Computed values

Calculations on AgF$_6$Sr (#166) with DFT-r2SCAN yield a shortest Ag–F distance of 1.98 angstrom and a shortest Sr–F distance of 2.68 angstrom.
With DFT-r2SCAN, we obtain for CSi$_3$Yb$_5$ (#193) a shortest Yb–C distance of 2.44 angstrom and a shortest Yb–Si distance of 2.98 angstrom.
With DFT-r2SCAN, we obtain for Al$_5$CaNi$_2$ (#71) a shortest Ni–Al distance of 2.27 angstrom and a shortest Ca–Ni distance of 3.19 angstrom.
With DFT-r2SCAN, we obtain for AsRh$_2$Sn (#14) a shortest Rh–As distance of 2.43 angstrom and a shortest Rh–Sn distance of 2.62 angstrom.